DFT-r2SCAN predicts that PrNi2 in Fd-3m has a D_calc of 8.82 g/cm^3, a formation energy ΔE_cp relative to the most competing phases of 32 meV per atom and a density of states at the Fermi level of 0.43 per eV per atom.

DFT-r2SCAN gives PdCrSbO6 in P42nm, #102 a D_calc of 6.48 g/cm^3, a formation energy ΔE_cp relative to the most competing phases of 4 meV per atom and a cohesive energy E_c of 4.47 eV per atom.

r2SCAN+rVV10 predicts that Ba4SnS5 in I4, #79 has a D_calc of 4.39 g/cm^3, a formation energy ΔE_cp relative to the most competing phases of 40 meV per atom and a cohesive energy E_c of 4.80 eV per atom.

r2SCAN+rVV10 predicts that ordered Cs0.5Na2.5Bi in P3m1, #156 has a D_calc of 3.79 g/cm^3, a formation energy ΔE_cp relative to the most competing phases of 33 meV per atom, a cohesive energy E_c of 1.91 eV per atom and a density of states at the Fermi level of 0.01 per eV per atom.

r2SCAN+rVV10 predicts that AgIn2AsSe2 in I-4m2, #119 has a D_calc of 5.67 g/cm^3, a formation energy ΔE_cp relative to the most competing phases of 13 meV per atom and a cohesive energy E_c of 3.25 eV per atom.

DFT-r2SCAN gives ZnBe3Se4 in P-43m, #215 a D_calc of 4.57 g/cm^3, a formation energy ΔE_cp relative to the most competing phases of 25 meV per atom and a cohesive energy E_c of 3.76 eV per atom.

r2SCAN+rVV10 gives ordered Hg0.5Zn0.5S in R3m, #160 a D_calc of 6.15 g/cm^3, a formation energy ΔE_cp relative to the most competing phases of 57 meV per atom and a cohesive energy E_c of 2.70 eV per atom.

DFT-PBEsol gives LaIr5 in P6/mmm, #191 a D_calc of 17.42 g/cm^3, a formation energy ΔE_cp relative to the most competing phases of 121 meV per atom and a density of states at the Fermi level of 1.29 per eV per atom.

DFT-r2SCAN gives SrAg2 in Imma, #74 a D_calc of 6.58 g/cm^3, a formation energy ΔE_cp relative to the most competing phases of -43 meV per atom, a cohesive energy E_c of 2.80 eV per atom and a density of states at the Fermi level of 0.35 per eV per atom.

DFT-r2SCAN predicts that lanthanum orthophosphate in P21/c, #14 has a D_calc of 5.03 g/cm^3, a formation energy ΔE_cp relative to the most competing phases of -179 meV per atom and a cohesive energy E_c of 6.41 eV per atom. As measured, LaPO4 (P21/c) has a density of 5.08 g/cm³ (monazite, calculated from cell).

DFT-r2SCAN gives Hf2N2S in Immm, #71 a D_calc of 8.36 g/cm^3, a formation energy ΔE_cp relative to the most competing phases of 44 meV per atom and a cohesive energy E_c of 7.00 eV per atom.

r2SCAN+rVV10 gives 2H-WSe2 in P63/mmc a D_calc of 9.15 g/cm^3, a formation energy ΔE_cp relative to the most competing phases of -614 meV per atom and a cohesive energy E_c of 5.21 eV per atom. Experiment gives it a density of 9.2 g/cm³ and a cohesive energy of 5.13 eV per atom (heats of formation).

DFT-r2SCAN gives silver(I) nitrate in R3c, #161 a D_calc of 4.49 g/cm^3, a formation energy ΔE_cp relative to the most competing phases of -62 meV per atom and a cohesive energy E_c of 3.51 eV per atom. As measured, AgNO3 (Pbca) has a density of 4.352 g/cm³ (292 K).

DFT-r2SCAN gives Th2ZnGa3 in Fmmm, #69 a D_calc of 9.21 g/cm^3, a formation energy ΔE_cp relative to the most competing phases of -9 meV per atom, a cohesive energy E_c of 4.31 eV per atom and a density of states at the Fermi level of 0.39 per eV per atom.

DFT-r2SCAN predicts that CuAu2AsO4 in P1, #1 has a D_calc of 8.44 g/cm^3, a formation energy ΔE_cp relative to the most competing phases of 230 meV per atom and a cohesive energy E_c of 3.64 eV per atom.

DFT-r2SCAN gives Mg8B56C in Pmm2 (no spin) a D_calc of 2.62 g/cm^3 and a cohesive energy E_c of 5.77 eV per atom.

r2SCAN+rVV10 predicts that NaCu2NbS4 in Ama2 has a D_calc of 3.42 g/cm^3, a formation energy ΔE_cp relative to the most competing phases of 35 meV per atom and a cohesive energy E_c of 4.41 eV per atom.

DFT-r2SCAN gives La2Ni2Cd in Cmmm, #65 a D_calc of 7.34 g/cm^3, a formation energy ΔE_cp relative to the most competing phases of -12 meV per atom, a cohesive energy E_c of 3.99 eV per atom and a density of states at the Fermi level of 0.72 per eV per atom.

DFT-r2SCAN predicts that Ta2Nb3C4F in C2/m, #12 (spin polarization neglected) has a D_calc of 9.98 g/cm^3, a cohesive energy E_c of 7.49 eV per atom and a density of states at the Fermi level of 0.358 per eV per atom.

DFT-r2SCAN predicts that orthorhombic distrontium silicide in Pnma, #62 has a D_calc of 3.37 g/cm^3, a formation energy ΔE_cp relative to the most competing phases of -35 meV per atom and a cohesive energy E_c of 3.22 eV per atom.

DFT-r2SCAN gives Hf2TiN2 in C2/m, #12 a D_calc of 11.04 g/cm^3, a formation energy ΔE_cp relative to the most competing phases of 28 meV per atom, a cohesive energy E_c of 7.01 eV per atom and a density of states at the Fermi level of 0.37 per eV per atom.

DFT-r2SCAN gives ScZrN2 in P63/mmc a D_calc of 5.82 g/cm^3, a formation energy ΔE_cp relative to the most competing phases of 67 meV per atom, a cohesive energy E_c of 6.86 eV per atom and a density of states at the Fermi level of 0.22 per eV per atom.

r2SCAN+rVV10 predicts that inverse perovskite Ba3SiO has a D_calc of 4.99 g/cm^3, a formation energy ΔE_cp relative to the most competing phases of -32 meV per atom and a cohesive energy E_c of 4.32 eV per atom.

r2SCAN+rVV10 gives TiMoRe2 in Fm-3m, #225 a D_calc of 14.34 g/cm^3, a formation energy ΔE_cp relative to the most competing phases of -30 meV per atom, a cohesive energy E_c of 7.06 eV per atom and a density of states at the Fermi level of 0.32 per eV per atom.

DFT-r2SCAN gives MgSb4O8 in P1, #1 a D_calc of 5.11 g/cm^3, a formation energy ΔE_cp relative to the most competing phases of 190 meV per atom and a cohesive energy E_c of 4.20 eV per atom.

DFT-r2SCAN gives CoMnO3 in R-3 a D_calc of 5.67 g/cm^3, a formation energy ΔE_cp relative to the most competing phases of -5 meV per atom and a cohesive energy E_c of 5.02 eV per atom.

r2SCAN+D4 gives GeAs2Te4 in R3m, #160 a D_calc of 6.11 g/cm^3 and a formation energy ΔE_cp relative to the most competing phases of 24 meV per atom. Experiment gives GeAs2Te4 (trigonal, R-3m) a density of 6.26 g/cm³ (X-ray density).

DFT-r2SCAN gives AgRh2S4 in Fd-3m a D_calc of 5.72 g/cm^3, a formation energy ΔE_cp relative to the most competing phases of 17 meV per atom, a cohesive energy E_c of 4.15 eV per atom and a density of states at the Fermi level of 0.87 per eV per atom.

DFT-r2SCAN gives Y2AuS in Cmcm, #63 a D_calc of 7.41 g/cm^3, a formation energy ΔE_cp relative to the most competing phases of 5 meV per atom, a cohesive energy E_c of 5.26 eV per atom and a density of states at the Fermi level of 0.47 per eV per atom.

DFT-r2SCAN gives Ti2CuN in Cmcm, #63 a D_calc of 5.99 g/cm^3, a formation energy ΔE_cp relative to the most competing phases of 5 meV per atom, a cohesive energy E_c of 5.61 eV per atom and a density of states at the Fermi level of 0.45 per eV per atom.

r2SCAN+rVV10 gives rhenium sulfide selenide in P-1, #2 a D_calc of 8.35 g/cm^3, a formation energy ΔE_cp relative to the most competing phases of 24 meV per atom and a cohesive energy E_c of 5.14 eV per atom.

r2SCAN+rVV10 predicts that Sr3Cu4Zn4 in Immm has a D_calc of 5.60 g/cm^3, a formation energy ΔE_cp relative to the most competing phases of 45 meV per atom, a cohesive energy E_c of 2.77 eV per atom and a density of states at the Fermi level of 0.52 per eV per atom.